NbTe5 (Cmcm); r2SCAN+rVV10; atomic volume: 32.2 Å3/atom
monoclinic Cu<sub>2</sub>ScO<sub>4</sub> (#15), neutral missing O atom, O-rich growth conditions; r²SCAN; formation energy: 2.17 eV
cubic Hf<sub>3</sub>CS<sub>3</sub> (#214); r²SCAN; atomic volume: 17.3 Å3/atom
monoclinic Ir<sub>16</sub>GaSi<sub>15</sub> (#8); r²SCAN; bulk modulus K: 221 GPa